First-principles data

- tetragonal Mg2PdSn2 in I4_1/amd, tetragonal: r²SCAN bulk modulus K 71 GPa
- tetragonal ScPd5Ge in P4/mmm, tetragonal: r²SCAN bulk modulus K 161 GPa
- rhombohedral Ti2CuAl3 in R-3m, rhombohedral: r²SCAN bulk modulus K 127 GPa
- rhombohedral MgNi3Si6 in R-3m, rhombohedral: r²SCAN bulk modulus K 132 GPa
- orthorhombic C3H5NO2SZn in P2_12_12_1, orthorhombic: r2SCAN+rVV10 bulk modulus K 24 GPa
- Pd(SO4)2 in C2/m: r2SCAN+rVV10 bulk modulus K 22 GPa
- ZnInGaS4 in I-4: r²SCAN bulk modulus K 44 GPa
- tetragonal Sc12In3Ga in P4/mmm, tetragonal: r²SCAN bulk modulus K 66 GPa